At the r2SCAN level, the 11 O atoms (those within 4 Å of the defect) at interstitial H (charge -1; as H on metal; nearest metals Zn at 1.6 Å, In at 2.1 Å, Ga at 2.3 Å, Ga at 2.9 Å and Ga at 3.0 Å) in amorphous InGaZnO4 quenched at 270 K/ps (remark: not checked against measurements; a learned potential made the glass; usually not the lowest form at this charge; without the cell's charged background, about 0.2 eV higher per unit of positive charge) shows an average initial-state O 1s core-level binding energy shift relative to the same atoms in the defect-free structure of -0.17 eV.